DFT results

r²SCAN+rVV10 with HSE06 band edges gives an orthorhombic Sr<sub>3</sub>GeO(100)/tetragonal HfO<sub>2</sub>(100) junction, fit 2 a valence band offset (Sr<sub>3</sub>GeO relative to HfO<sub>2</sub>) of 4.71 eV and a conduction band offset (Sr<sub>3</sub>GeO relative to HfO<sub>2</sub>) of -0.937 eV.
r²SCAN+rVV10 with HSE06 band edges predicts that a monoclinic Al<sub>2</sub>O<sub>3</sub>(100)/cubic SrTiO<sub>3</sub>(100) junction has a valence band offset (Al<sub>2</sub>O<sub>3</sub> relative to SrTiO<sub>3</sub>) of -0.263 eV and a conduction band offset (Al<sub>2</sub>O<sub>3</sub> relative to SrTiO<sub>3</sub>) of 3.04 eV.
r²SCAN+rVV10 with HSE06 band edges gives a cubic AlP(110)/rhombohedral KLaO<sub>2</sub>(0001) junction, fit 4 a valence band offset (AlP relative to KLaO<sub>2</sub>) of -1.03 eV and a conduction band offset (AlP relative to KLaO<sub>2</sub>) of -3.89 eV.
When the interface of GaN with ZrO2 is measured, the valence band offset is 1 eV (GaN's edge is the higher, film, ZrO2 by atomic layer deposition, XPS) and the conduction band offset is 1.2 eV (ZrO2's edge is the higher, film, ZrO2 by atomic layer deposition, XPS). r²SCAN+rVV10 with HSE06 band edges predicts that a tetragonal ZrO<sub>2</sub>(100)/cubic GaN(110) junction has a valence band offset (ZrO<sub>2</sub> relative to GaN) of -1.37 eV and a conduction band offset (ZrO<sub>2</sub> relative to GaN) of 1.32 eV.
r²SCAN+rVV10 with HSE06 band edges predicts that an orthorhombic Ba<sub>2</sub>PdF<sub>6</sub>(100)/cubic Ge(100) junction has a valence band offset (Ba<sub>2</sub>PdF<sub>6</sub> relative to Ge) of -3.37 eV and a conduction band offset (Ba<sub>2</sub>PdF<sub>6</sub> relative to Ge) of -0.0156 eV.
r²SCAN+rVV10 with HSE06 band edges gives a cubic SrSe(100)/orthorhombic GeAsSe(001) junction a valence band offset (SrSe relative to GeAsSe) of 0.618 eV and a conduction band offset (SrSe relative to GeAsSe) of 1.28 eV.
r²SCAN+rVV10 with HSE06 band edges gives a cubic PbS(110)/tetragonal ZnGeAs<sub>2</sub>(101) junction a valence band offset (PbS relative to ZnGeAs<sub>2</sub>) of 0.105 eV and a conduction band offset (PbS relative to ZnGeAs<sub>2</sub>) of -0.473 eV.
r²SCAN+rVV10 with HSE06 band edges predicts that a trigonal Cs<sub>2</sub>PtC<sub>2</sub>(10-10)/cubic InSb(110) junction has a valence band offset (Cs<sub>2</sub>PtC<sub>2</sub> relative to InSb) of 0.659 eV and a conduction band offset (Cs<sub>2</sub>PtC<sub>2</sub> relative to InSb) of 2.08 eV.
r²SCAN+rVV10 with HSE06 band edges gives a tetragonal LiOH(001)/hexagonal ZnO(10-10) junction a valence band offset (LiOH relative to ZnO) of -1.31 eV and a conduction band offset (LiOH relative to ZnO) of 2.35 eV.
r²SCAN+rVV10 with HSE06 band edges gives a cubic CdTe(110)/rhombohedral Al<sub>2</sub>O<sub>3</sub>(01-12) junction a valence band offset (CdTe relative to Al<sub>2</sub>O<sub>3</sub>) of 3.09 eV and a conduction band offset (CdTe relative to Al<sub>2</sub>O<sub>3</sub>) of -3.81 eV.
r²SCAN+rVV10 with HSE06 band edges predicts that a cubic FeS<sub>2</sub>(100)/cubic BeSe(100) junction, fit 2 has a valence band offset (FeS<sub>2</sub> relative to BeSe) of -0.634 eV and a conduction band offset (FeS<sub>2</sub> relative to BeSe) of -1.73 eV.
r²SCAN+rVV10 with HSE06 band edges predicts that an orthorhombic BaTiO<sub>3</sub>(100)/orthorhombic Rb<sub>2</sub>P<sub>3</sub>(011) junction has a valence band offset (BaTiO<sub>3</sub> relative to Rb<sub>2</sub>P<sub>3</sub>) of -3.29 eV and a conduction band offset (BaTiO<sub>3</sub> relative to Rb<sub>2</sub>P<sub>3</sub>) of -1.13 eV.
r²SCAN+rVV10 with HSE06 band edges predicts that an orthorhombic MgB<sub>7</sub>(011)/wurtzite-derived Zn<sub>2</sub>PN<sub>3</sub>(100) junction has a valence band offset (MgB<sub>7</sub> relative to Zn<sub>2</sub>PN<sub>3</sub>) of 1.28 eV and a conduction band offset (MgB<sub>7</sub> relative to Zn<sub>2</sub>PN<sub>3</sub>) of -0.781 eV.
r²SCAN+rVV10 with HSE06 band edges predicts that a cubic Rb<sub>2</sub>O(110)/monoclinic SrAl<sub>4</sub>O<sub>7</sub>(001) junction has a valence band offset (Rb<sub>2</sub>O relative to SrAl<sub>4</sub>O<sub>7</sub>) of 1.15 eV and a conduction band offset (Rb<sub>2</sub>O relative to SrAl<sub>4</sub>O<sub>7</sub>) of -1.70 eV.
r²SCAN+rVV10 with HSE06 band edges gives a trigonal La<sub>2</sub>O<sub>3</sub>(0001)/InSe(0001) (P6<sub>3</sub>/mmc) junction a valence band offset (La<sub>2</sub>O<sub>3</sub> relative to InSe) of -0.315 eV and a conduction band offset (La<sub>2</sub>O<sub>3</sub> relative to InSe) of 3.84 eV.
r²SCAN+rVV10 with HSE06 band edges gives an orthorhombic OsP<sub>2</sub>(101)/cubic Ge(110) junction, fit 3 a valence band offset (OsP<sub>2</sub> relative to Ge) of -0.521 eV and a conduction band offset (OsP<sub>2</sub> relative to Ge) of 0.185 eV.
r²SCAN+rVV10 with HSE06 band edges gives a cubic Cs<sub>2</sub>PbCl<sub>6</sub>(111)/rhombohedral Sb<sub>2</sub>Te<sub>3</sub>(0001) junction a valence band offset (Cs<sub>2</sub>PbCl<sub>6</sub> relative to Sb<sub>2</sub>Te<sub>3</sub>) of -2.35 eV and a conduction band offset (Cs<sub>2</sub>PbCl<sub>6</sub> relative to Sb<sub>2</sub>Te<sub>3</sub>) of -0.139 eV.
r²SCAN+rVV10 with HSE06 band edges predicts that an orthorhombic Pb<sub>3</sub>O<sub>4</sub>(110)/cubic HfO<sub>2</sub>(111) junction has a valence band offset (Pb<sub>3</sub>O<sub>4</sub> relative to HfO<sub>2</sub>) of 1.20 eV and a conduction band offset (Pb<sub>3</sub>O<sub>4</sub> relative to HfO<sub>2</sub>) of -2.49 eV.
r²SCAN+rVV10 with HSE06 band edges predicts that an orthorhombic As<sub>2</sub>O<sub>5</sub>(100)/rhombohedral NaTmS<sub>2</sub>(10-14) junction (remark: 4f levels left out) has a valence band offset (As<sub>2</sub>O<sub>5</sub> relative to NaTmS<sub>2</sub>) of -2.92 eV and a conduction band offset (As<sub>2</sub>O<sub>5</sub> relative to NaTmS<sub>2</sub>) of -2.30 eV.
r²SCAN+rVV10 with HSE06 band edges predicts that a monoclinic Al<sub>2</sub>Ge<sub>2</sub>O<sub>7</sub>(11-1)/cubic GeTe(110) junction has a valence band offset (Al<sub>2</sub>Ge<sub>2</sub>O<sub>7</sub> relative to GeTe) of -4.83 eV and a conduction band offset (Al<sub>2</sub>Ge<sub>2</sub>O<sub>7</sub> relative to GeTe) of 0.547 eV.
r²SCAN+rVV10 with HSE06 band edges predicts that a tetragonal HgCdTe<sub>2</sub>(100) [zincblende (110)]/orthorhombic InS(010) junction has a valence band offset (HgCdTe<sub>2</sub> relative to InS) of 0.667 eV and a conduction band offset (HgCdTe<sub>2</sub> relative to InS) of -0.788 eV.
r²SCAN+rVV10 with HSE06 band edges gives an orthorhombic TcP<sub>3</sub>(100)/tetragonal MgSiAs<sub>2</sub>(100) junction a valence band offset (TcP<sub>3</sub> relative to MgSiAs<sub>2</sub>) of 0.113 eV and a conduction band offset (TcP<sub>3</sub> relative to MgSiAs<sub>2</sub>) of -0.694 eV.
r²SCAN+rVV10 with HSE06 band edges predicts that a rhombohedral AlF<sub>3</sub>(10-14)/zinc-blende BeTe(110) junction has a valence band offset (AlF<sub>3</sub> relative to BeTe) of -7.52 eV and a conduction band offset (AlF<sub>3</sub> relative to BeTe) of 0.846 eV.
r²SCAN+rVV10 with HSE06 band edges predicts that P63/mmc CuAlO2(10-10) on F-43m AlAs(100) has a valence band offset (CuAlO<sub>2</sub> relative to AlAs) of -1.40 eV and a conduction band offset (CuAlO<sub>2</sub> relative to AlAs) of 0.126 eV.
r²SCAN+rVV10 with HSE06 band edges predicts that a tetragonal RuIn<sub>3</sub>(100)/X<sub>1</sub>-La<sub>2</sub>SiO<sub>5</sub>(100) junction has a valence band offset (RuIn<sub>3</sub> relative to La<sub>2</sub>SiO<sub>5</sub>) of 3.71 eV and a conduction band offset (RuIn<sub>3</sub> relative to La<sub>2</sub>SiO<sub>5</sub>) of -1.98 eV.
r²SCAN+rVV10 with HSE06 band edges predicts that a tetragonal HgCdTe<sub>2</sub>(100) [zincblende (110)]/spinel Mg<sub>2</sub>GeO<sub>4</sub>(110) junction has a valence band offset (HgCdTe<sub>2</sub> relative to Mg<sub>2</sub>GeO<sub>4</sub>) of 3.41 eV and a conduction band offset (HgCdTe<sub>2</sub> relative to Mg<sub>2</sub>GeO<sub>4</sub>) of -1.41 eV.
r²SCAN+rVV10 with HSE06 band edges gives a hexagonal BN(0001)/triclinic HfZrO<sub>4</sub>(101) [baddeleyite (-101)] junction a valence band offset (BN relative to HfZrO<sub>4</sub>) of 1.10 eV and a conduction band offset (BN relative to HfZrO<sub>4</sub>) of 1.25 eV.
r²SCAN+rVV10 with HSE06 band edges predicts that an orthorhombic BaPdS<sub>2</sub>(110)/hexagonal BN(0001) junction, fit 2 has a valence band offset (BaPdS<sub>2</sub> relative to BN) of 2.54 eV and a conduction band offset (BaPdS<sub>2</sub> relative to BN) of -1.77 eV.
r²SCAN+rVV10 with HSE06 band edges gives Pnma Sr2Si(100) on Pnma YCrO3(110) a valence band offset (Sr<sub>2</sub>Si relative to YCrO<sub>3</sub>) of 1.98 eV and a conduction band offset (Sr<sub>2</sub>Si relative to YCrO<sub>3</sub>) of -1.66 eV.
r²SCAN+rVV10 with HSE06 band edges gives a hexagonal LaSeF(10-14)/PbFCl-type BaHCl(101) junction, fit 4 a valence band offset (LaSeF relative to BaHCl) of 1.04 eV and a conduction band offset (LaSeF relative to BaHCl) of -0.947 eV.
r²SCAN+rVV10 with HSE06 band edges gives a rhombohedral KErS<sub>2</sub>(10-14)/tetragonal Ga<sub>2</sub>AsP(100) [zincblende (110)] junction (remark: 4f levels left out) a valence band offset (KErS<sub>2</sub> relative to Ga<sub>2</sub>AsP) of -1.19 eV and a conduction band offset (KErS<sub>2</sub> relative to Ga<sub>2</sub>AsP) of 0.250 eV.
r²SCAN+rVV10 with HSE06 band edges predicts that a cubic HfO<sub>2</sub>(111)/orthorhombic KAuO<sub>2</sub>(011) junction has a valence band offset (HfO<sub>2</sub> relative to KAuO<sub>2</sub>) of -0.678 eV and a conduction band offset (HfO<sub>2</sub> relative to KAuO<sub>2</sub>) of 1.85 eV.